[r²SCAN] zinc-blende InAs (F-43m), B on In's site, neutral: B-As bond length (4 nearest As atoms) = 2.19 Å
[PBEsol] aluminum arsenide (AlAs), boron on the aluminum site, zero net charge: B-As bond length (4 nearest As atoms) = 2.17 Å, stretching force constant between boron and each of its 4 nearest arsenic atoms = 4.4 eV/Å²